1. wurtzite ZnO (P63mc), Li on Zn's site next to a vacancy of O, charge 0, spin 1/2, about Cs symmetry: PBEsol on HSE06 geometries (remark: this charge is never the stable one) total lithium spin population 0.04 electrons, total oxygen spin population 0.41 electrons, total zinc spin population 0.55 electrons